First-principles data

α-cristobalite SiO₂(101) surface with 4.9 single silanol groups per nm², band of the Si-O stretch of OH bonded to Si (mixed with the motion of the slab's own bonds; the higher in wavenumber of 2 such; 2 modes per cell) at the reacting site before the step O-HfCl3* + HCOOH → O-HfCl2(O2CH)* + HCl (earlier: HfCl4 binds at O-H and loses Cl as HCl), 1.6 nm² per periodic cell; rev-vdW-DF2; mean bond distance of the stretching bonds 1.629 Å